With PBE0-D3(BJ), we obtain for the gas-phase reaction Mo(NtBu)2(OiPr)2 → Mo(NtBu)2(OiPr) + OiPr a Mo-O bond length to the leaving ligand in the reactant of 1.887 Å, a Wiberg-Mayer bond order to the leaving group (total) of 0.81, a reciprocal of the compliance constant of the bond that breaks of 357 N/m, a Bader charge of the leaving ligand in the reactant of -0.56 e and an unrelaxed electronic dissociation energy of 414 kJ/mol.

With PBE0-D3(BJ), we obtain for the gas-phase reaction MoF5(OMe) → MoF5 + OMe a Mo-O bond length to the leaving ligand in the reactant of 1.797 Å, a Wiberg-Mayer bond order to the leaving group (total) of 1.15, a reciprocal of the compliance constant of the bond that breaks of 492 N/m, a Bader charge of the leaving ligand in the reactant of -0.29 e and an unrelaxed electronic dissociation energy of 378 kJ/mol.

Calculations on the gas-phase reaction Mo(OH)5 → Mo(OH)4 + OH with PBE0-D3(BJ) yield a Mo-O bond length to the leaving ligand in the reactant of 1.904 Å, a Wiberg-Mayer bond order to the leaving group (total) of 0.89, a reciprocal of the compliance constant of the bond that breaks of 337 N/m, a Bader charge of the leaving ligand in the reactant of -0.53 e and an unrelaxed electronic dissociation energy of 403 kJ/mol.

With PBE0-D3(BJ), we obtain for the gas-phase reaction Mo(OEt)6 → Mo(OEt)5 + OEt a Mo-O bond length to the leaving ligand in the reactant of 1.899 Å, a Wiberg-Mayer bond order to the leaving group (total) of 0.82, a reciprocal of the compliance constant of the bond that breaks of 290 N/m, a Bader charge of the leaving ligand in the reactant of -0.50 e and an unrelaxed electronic dissociation energy of 347 kJ/mol.